First-principles data

ordered Hf₀.₂₅Ti₀.₇₅ [P6̄m2, no. 187] / RPBE / ΔEf 0.04 eV per atom
In₂AlAs₂Sb [I4̄m2, no. 119] / PW91 / ΔEf -0.26 eV per atom
BiSbTe₃ [Cm, no. 8] / PBE+D3(BJ) / ΔEf -0.18 eV per atom
ordered InP₀.₅As₀.₅ [Cm, no. 8] / DFT-r2SCAN (remark: doubtful: it includes the strain energy of another functional's geometry) / ΔEf -0.38 eV per atom